Calculated properties

Calculations on a Sb atom (in C4H10O2Sb; bonded to 2 O, and to N of the surface) of the adsorbed product of the step N-H* + Sb(OEt)3 → N-Sb(OEt)2* + EtOH on (0001)-oriented β-Si3N4 with surface concentrations of 6.0 × 10¹⁴ NH2/cm² and 6.0 × 10¹⁴ NH/cm² (adsorption density 0.67 nm⁻²) with r²SCAN ΔSCF on r²SCAN+rVV10 geometries (remark: not checked against measurements; the product may have lower forms) yield an initial-state part of the Sb 3d5/2 shift (relative to Sb bonded to 3 O in gaseous Sb(OEt)3) of -0.72 eV.